BaNa2Mg in Fm-3m (on the lattice of BaCa2Mg) was studied in r²SCAN, where its mean distance to the closest neighbouring atom equals 3.693 Å and its average of the 8 shortest interatomic distances from the Na site equals 3.693 Å. Within r²SCAN, Al₂AuZn₃ in R-3m, rhombohedral (keeping the Mg₂AuZn₃ lattice) is found to have a mean distance to the closest neighbouring atom of 2.722 Å and an average of the 16 shortest interatomic distances from the Al site of 3.082 Å. Within r²SCAN, LuCoC2 in Amm2 (+0.75% shear strain between [001] and [010]) is found to have a mean distance to the closest neighbouring atom of 1.803 Å, a minimum first-shell distance around C of 1.376 Å and a maximum distance from C to its first-shell neighbors of 1.376 Å. Within r²SCAN, YAgSeS in P3m1, trigonal ((0001) plane strained biaxially by +1%, remaining dimensions unchanged) is found to have a mean distance to the closest neighbouring atom of 2.651 Å, a minimum first-shell distance around Se of 2.585 Å and a maximum distance from Se to its first-shell neighbors of 2.920 Å. Within r²SCAN, CuAgBi in P6₃mc, hexagonal (keeping the CuInBi lattice) is found to have a mean distance to the closest neighbouring atom of 2.676 Å and an average of the 3 shortest interatomic distances from the Ag site of 2.590 Å. Co₂CrSe₄ in P-42m, tetragonal (keeping the Co₂CrS₄ lattice) was studied in rVV10, where its mean distance to the closest neighbouring atom equals 2.283 Å and its average of the 3 shortest interatomic distances from the Se site equals 2.286 Å. Within PBEsol, fluorite-type strontium chloride ((001) plane strained biaxially by -4.5%, remaining dimensions unchanged) is found to have a mean distance to the closest neighbouring atom of 2.905 Å, a minimum first-shell distance around Cl of 2.905 Å and a maximum distance from Cl to its first-shell neighbors of 2.905 Å. Within HSE06, HgZn₅S₄Te₂ in R3, rhombohedral (strained +3% in shear between [11-20] and [0001]) is found to have a mean distance to the closest neighbouring atom of 2.415 Å, a minimum first-shell distance around Zn of 2.327 Å and a maximum distance from Zn to its first-shell neighbors of 2.666 Å.